PtSeSn (P213)
functional: r2SCAN+rVV10
density: 10.45 g/cm³
energy above competing phases: 7 meV/atom
cohesive energy: 4.70 eV/atom

HfS4Sr2 (Pbca)
functional: r²SCAN
density: 4.40 g/cm³
energy above competing phases: 48 meV/atom
cohesive energy: 5.26 eV/atom